transition-state theory on r²SCAN+rVV10 (no better than guessing on published processes) predicts that the initial uptake of MoOCl4 after the inhibitor butanal (100 Pa; a full layer wherever it stays) on bare Mo(110) versus amorphous SiO2 with 4.1 OH per nm² (precursor at 10 Pa) (remark: this method missed its lab check on sticking probabilities; first steps on ideal surfaces, not a film's selectivity; one patch of a glass that a learned potential made; the limits are for a further step that takes 1 s or no time; the slab has a lower form; this approach missed its lab check on selectivity; uptake on Mo(110) is rough) has a lower limit of log_10[R$_{uptake}$(Mo(110))/R$_{uptake}$(SiO$_{2}$)] at 400 °C of -2.7, a lower limit of log_10[R$_{uptake}$(Mo(110))/R$_{uptake}$(SiO$_{2}$)] at 550 °C of -4.0, an upper limit of the log10 uptake-rate ratio Mo(110)/SiO$_{2}$ at 400 °C of 1.8 and an upper limit of the log10 uptake-rate ratio Mo(110)/SiO$_{2}$ at 550 °C of -2.1.